rhombohedral In2ScAl2N5 (R3m), in the In2GaAl2N5 lattice by r2SCAN meta-GGA => static dielectric constant 10.1
hexagonal Hf6NiGa2 (P-62m) by DFT (PBEsol) => softest optical mode frequency at q = 0 (negative if unstable) 90.47 cm⁻¹
monoclinic Ba2Ca2IBr7 (Cm) by PET-OMat-S+D3(BJ) (machine-learned potential) => softest optical mode frequency at q = 0 (negative if unstable) 11.44 cm⁻¹
tetragonal Al2Pd3Zn (P4/mmm) by LDA (VWN) => electronic DOS in a window of about ±0.2 eV centered on the Fermi energy 0.342 states/eV per atom
monoclinic K2CdBr2Cl2 (C2/m) by vdW-DF2 => electron band mass 0.39 m_0
Cs2KRbTe2 (P-4m2) by vdW-DF2 => ΔH_mix relative to CsRbTe (F-43m) and CsKTe (F-43m) 0.665 meV per atom
tetragonal TiZrSn2P2 (P4mm) by r2SCAN meta-GGA => formation energy per atom -0.42 eV atom⁻¹
rhombohedral ordered Ge0.5Si3.5C (R3m) by OFR2 => electronic DOS in a window of about ±0.2 eV centered on the Fermi energy 0.078 states/eV per atom
triclinic Ti5Mo (P-1) by OFR2 => cell volume per atom 16.5 Å³/atom
tetragonal Cu2MgO4 (I41/amd) by HSE06 hybrid DFT => theoretical band gap 2.47 eV
Ta3Mn3Ir3Al2Tl (Imm2), -1.5% biaxial strain in the (001) plane by HISS => cell volume per atom 14.3 Å³/atom
monoclinic ordered HfSi0.75Ge0.25 (Pm), in the Pt4Si3Ge lattice by HSE06 hybrid DFT => electronic DOS in a window of about ±0.2 eV centered on the Fermi energy 0.205 states/eV per atom
tetragonal TaVSi2P2 (P4mm) by AM05 => theoretical band gap 0.00 eV
Cu7Co (Fm-3m), on the lattice of Rh7Co by HSE06 hybrid DFT => electronic DOS in a window of about ±0.2 eV centered on the Fermi energy 0.260 states/eV per atom, spin polarisation near the Fermi level 2.85 %, maximum site-projected spin moment 2.098 Bohr magnetons
tetragonal BaNiSn2Ge (I4mm), in the SrNiSn2Ge lattice by HISS => electronic DOS in a window of about ±0.2 eV centered on the Fermi energy 0.276 states/eV per atom
NbInSn (Cmcm) by PET-OMAD-S (machine-learned potential) => cell volume per atom 20.3 Å³/atom